Simulation summary

Q: What does r²SCAN give for GaZnGdGe₂ (P3m1, No. 156)?
A: The density ρ is 6.98 g/cm3, the energy relative to competing phases is 13 meV atom⁻¹, the cohesive energy Ec is 3.67 eV/atom and the density of states at the Fermi level is 0.12 per eV per atom.

Task: estimate the r²SCAN result for Cu4P3Se4 (P-1).
Answer: density ρ 4.98 g/cm3, energy relative to competing phases 7 meV atom⁻¹ and cohesive energy Ec 3.45 eV/atom

Q: What does r²SCAN give for ordered ZnTe₀.₂Se₀.₈ (I-4m2, No. 119)?
A: The density ρ is 5.37 g/cm3, the energy relative to competing phases is 15 meV atom⁻¹ and the cohesive energy Ec is 2.75 eV/atom.

Q: What does derived from the RPA on a second structure type (on r²SCAN's orbitals) give for zinc-blende gallium bismuthide?
A: The absolute RPA energy difference from the rock-salt structure is 120 meV atom⁻¹.

Q: What does r²SCAN give for Ga₄SiO₈ (C2/m, No. 12)?
A: The atomic volume is 10.4 Å^3/atom.

Task: estimate the r²SCAN+U result for VB2O4 (C2/c).
Answer: formation energy from the elements -2.55 eV/atom

Q: What does r²SCAN+U, with Pr³⁺ and U = 5 eV give for Fe₂PrB₂ (I4/mmm, No. 139) (U: 5, valence: 3)?
A: The highest filled 4f level in r2SCAN+U is -4.0 eV and the energy position of the first unoccupied 4f state from r²SCAN+U is 2.0 eV.

Task: estimate the r²SCAN result for GaMnFe₂ (I4/mmm, No. 139).
Answer: density ρ 7.47 g/cm3, energy relative to competing phases 86 meV atom⁻¹, cohesive energy Ec 3.90 eV/atom and density of states at the Fermi level 0.93 per eV per atom